rutile (titanium dioxide), Ru_Ti, charge +2, spin 1, about C2 symmetry, nucleus: Ru with 6 O at 1.80 to 2.07 Å, part of the defect and with the most spin
functional: r2SCAN on HSE06 geometries
remark: transition-metal guests' couplings missed their lab check; the orbital term is left out, and may be large
isotropic HFCC of ¹⁰¹Ru: 65.0 MHz
¹⁰¹Ru anisotropic hyperfine constant b (A∥ = a + 2b): -13.4 MHz

monoclinic ZrO2 [P21/c], Ru on Zr's site, charge -3, spin 1/2, about C1 symmetry, nucleus: Ru with 4 O at 1.98 to 2.13 Å and 2 Zr at 2.68 to 2.79 Å, part of the defect and with the most spin
functional: HSE06
remark: transition-metal guests' couplings missed their lab check; this charge is never the stable one; the orbital term is left out, and may be large
isotropic HFCC of ¹⁰¹Ru: 42.8 MHz
¹⁰¹Ru anisotropic hyperfine constant b (A∥ = a + 2b): 33.1 MHz